Within r2SCAN+rVV10, the neutral molybdenum vacancy in WMoSTe3 (P3m1) (24-atom simulation cell) is found to have an average outward breathing displacement of the defect's nearest neighbours of -0.006 Å and a largest displacement of a host atom of 0.174 Å.

The neutral nitrogen vacancy (next to 3 Si and 1 Zn) in ZnSiN2 (P3m1) (36-atom simulation cell) was studied in GGA-PBE, where its average outward breathing displacement of the defect's nearest neighbours equals -0.026 Å and its largest displacement of a host atom equals 0.137 Å.

Within GGA-PBE, neutral antisite tantalum on the ruthenium sublattice in TaRu3 (Pm-3m) (32-atom simulation cell) is found to have an average outward breathing displacement of the defect's nearest neighbours of 0.048 Å and a largest displacement of a host atom of 0.147 Å.

Within GGA-PBEsol, neutral antisite nitrogen on the chlorine sublattice in H12CrN4Cl2I (C2/m) (40-atom simulation cell) is found to have an average outward breathing displacement of the defect's nearest neighbours of -0.204 Å and a largest displacement of a host atom of 0.423 Å.

Within DFT-LDA, a neutral Al vacancy in AgAl (P-6m2) (36-atom cell) is found to have an average outward breathing displacement of the defect's nearest neighbours of -0.037 Å and a largest displacement of a host atom of 0.071 Å.

Neutral antisite hafnium on the titanium sublattice in ordered Hf0.5Ti0.5O2 (P-42_1m) (24-atom simulation cell) was studied in GGA-PBE, where its average outward breathing displacement of the defect's nearest neighbours equals 0.082 Å and its largest displacement of a host atom equals 0.120 Å.

Neutral antisite tin on the sulfur sublattice in 2H-SnS2 (+1% biaxial strain in the (0001) plane, 27-atom supercell) was studied in PBE+D3(BJ), where its average outward breathing displacement of the defect's nearest neighbours equals -0.025 Å and its largest displacement of a host atom equals 0.190 Å.

A neutral Se vacancy (3-fold site) in Sb4Se3Te3 (P-1) (30-atom cell) was studied in r2SCAN+D3(BJ), where its average outward breathing displacement of the defect's nearest neighbours equals -0.155 Å and its largest displacement of a host atom equals 0.509 Å.

The neutral aluminum vacancy (4-fold site) in GaAlO3 (Cm) (30-atom simulation cell) was studied in GGA-PBEsol, where its average outward breathing displacement of the defect's nearest neighbours equals 0.126 Å and its largest displacement of a host atom equals 0.176 Å.

Within DFT-LDA, the neutral hafnium vacancy in tetragonal HfO2 (+2.25% biaxial strain in the (001) plane, 24-atom supercell) is found to have an average outward breathing displacement of the defect's nearest neighbours of 0.128 Å and a largest displacement of a host atom of 0.218 Å.

The neutral boron vacancy in BN (Fmm2) (+0.75% biaxial strain in the (010) plane, 24-atom supercell) was studied in rev-vdW-DF2, where its average outward breathing displacement of the defect's nearest neighbours equals 0.098 Å and its largest displacement of a host atom equals 0.109 Å.

A neutral Li vacancy (next to 4 Ag and 4 Li) in Li2AgAl (F-43m) (32-atom cell) was studied in GGA-PBEsol, where its average outward breathing displacement of the defect's nearest neighbours equals -0.121 Å and its largest displacement of a host atom equals 0.224 Å.

The neutral tin vacancy in Li4Cd2PbSn (R-3m) (32-atom simulation cell) was studied in GGA-PBE, where its average outward breathing displacement of the defect's nearest neighbours equals -0.057 Å and its largest displacement of a host atom equals 0.090 Å.

A neutral Ti vacancy in ZrTiO4 (Pmma) (48-atom cell) was studied in GGA-PBEsol, where its average outward breathing displacement of the defect's nearest neighbours equals 0.258 Å and its largest displacement of a host atom equals 0.491 Å.

Neutral antisite indium on the selenium sublattice in In4TeSeS2 (P3m1) (32-atom simulation cell) was studied in PBE+D3(BJ), where its average outward breathing displacement of the defect's nearest neighbours equals -0.059 Å and its largest displacement of a host atom equals 0.178 Å.

Neutral antisite silicon on the tin sublattice in ordered Sn0.125Si0.375Ge0.5 (Pmm2) (32-atom simulation cell) was studied in GGA-PBEsol, where its average outward breathing displacement of the defect's nearest neighbours equals -0.166 Å and its largest displacement of a host atom equals 0.169 Å.